First-principles data

At the r2SCAN+rVV10 level, Gd2Te3 (Pnma) shows a NN Gd–Te separation of 3.12 Å.

At the r2SCAN meta-GGA level, Ag2GeF6 (P21/c) shows a NN Ge–F separation of 1.80 Å and a NN Ag–F separation of 2.44 Å.

At the r2SCAN+U level, Li2NiCo(PO4)2 (P21/m, monoclinic) shows a NN P–O separation of 1.52 Å, a NN Ni–O separation of 2.03 Å, a NN Co–O separation of 2.05 Å and a NN Li–O separation of 2.07 Å.

According to r2SCAN meta-GGA, Nb14MoZn (P4/mmm, tetragonal) has a NN Nb–Mo separation of 2.80 Å, a first-neighbor distance r(Nb–Nb) of 2.81 Å and a NN Nb–Zn separation of 2.87 Å.